bare Mo(110) vs. a-SiO2 (4.1 OH/nm²), initial uptake of MoOCl4 after the inhibitor butanal (100 Pa; a layer with a one-molecule gap in each cell wherever it stays), at 10 Pa precursor; transition-state theory on r²SCAN+rVV10 (no better than guessing on published processes) (remark: this method missed its lab check on sticking probabilities; first steps on ideal surfaces, not a film's selectivity; one patch of a glass that a learned potential made; the limits are for a further step that takes 1 s or no time; the slab has a lower form; this approach missed its lab check on selectivity; uptake on Mo(110) is rough); lower limit of log10 of the uptake-rate ratio Mo(110)/SiO2 at 550 °C 0.9; upper limit of log10 of the uptake rate on Mo(110) over that on SiO2 at 550 °C 2.3